According to r²SCAN on HSE06 geometries, an yttrium–zinc defect pair (Y_Al–Zn_Al) in α-Al2O3 (charge 0, spin 1/2, about C1 symmetry, nucleus: Al with 6 O at 1.82 to 1.98 Å, 1.98 Å from the atom with the most spin) (remark: the isotropic part lacks core polarization) has an isotropic hyperfine parameter a for ²⁷Al of -11.8 MHz and a b(²⁷Al) = (A_∥ − A_iso)/2 of 0.53 MHz.